Within r2SCAN, averaged at 300 K, stannite Cu2CdSnS4 is found to have an average hole effective mass of 0.90 m_0.
Within DFT-HSE06, Na2Ca3AgAs3 (Amm2) is found to have a net magnetization of 0.00 Bohr magnetons per atom.
CsBrCl2 (R-3m, rhombohedral) was studied in r2SCAN+rVV10, where its calculated bandgap equals 2.66 eV.
Ca2MgNi3N3 (P-62m, hexagonal) was studied in a learned potential, Reuss's bound at 300 K, on a structure that the potential relaxed and DFT didn't, where its MLFF Reuss bound on the bulk modulus at T = 300 K equals 77.8 GPa.